According to BEEF-vdW, on RPBE's structures, AsCuGeTe(0001) (R3m, No. 160) has an adsorption energy of COOH by BEEF-vdW of -0.15 eV, an adsorption energy of COOH less that of HCOO by BEEF-vdW of 0.58 eV and an adsorption energy of HCOO by BEEF-vdW of -0.72 eV.

At the BEEF-vdW, on RPBE's structures level, L10-ordered GaMn(101) shows an adsorption energy of COOH by BEEF-vdW of -0.56 eV, an adsorption energy of COOH less that of HCOO by BEEF-vdW of 1.02 eV and an adsorption energy of HCOO by BEEF-vdW of -1.58 eV.

At the BEEF-vdW, on RPBE's structures level, Ag2InMg(110) (Fm-3m, No. 225) shows an adsorption energy of COOH by BEEF-vdW of -0.51 eV, an adsorption energy of COOH less that of HCOO by BEEF-vdW of 1.71 eV and an adsorption energy of HCOO by BEEF-vdW of -2.22 eV.

At the BEEF-vdW, on RPBE's structures level, AuFe(101) (P4/mmm, No. 123) shows an adsorption energy of COOH by BEEF-vdW of -0.62 eV, an adsorption energy of COOH less that of HCOO by BEEF-vdW of 1.01 eV and an adsorption energy of HCOO by BEEF-vdW of -1.64 eV.

According to BEEF-vdW, on RPBE's structures, AsCuGeSe(0001) (R3m, No. 160) has an adsorption energy of COOH by BEEF-vdW of 0.10 eV, an adsorption energy of COOH less that of HCOO by BEEF-vdW of 0.70 eV and an adsorption energy of HCOO by BEEF-vdW of -0.59 eV.

According to BEEF-vdW, on RPBE's structures, CaCu2Si2(001) (I4/mmm, No. 139) (slab: large) has an adsorption energy of COOH by BEEF-vdW of -1.97 eV, an adsorption energy of HCOO by BEEF-vdW of -3.06 eV and an adsorption energy of COOH less that of HCOO by BEEF-vdW of 1.09 eV.

According to BEEF-vdW, on RPBE's structures, HgTi(101) (P4/mmm, No. 123) has an adsorption energy of COOH by BEEF-vdW of -1.60 eV, an adsorption energy of COOH less that of HCOO by BEEF-vdW of 1.27 eV and an adsorption energy of HCOO by BEEF-vdW of -2.87 eV.